{"compound": "Li2AgP", "space_group": "P63/mmc", "method": "r2SCAN+rVV10", "average volume per atom [A^3/atom]": 16.6}
{"compound": "monoclinic Sr₂NbN₃", "space_group": "C2/c", "method": "hybrid DFT (HSE06)", "theoretical energy gap [eV]": 3.43}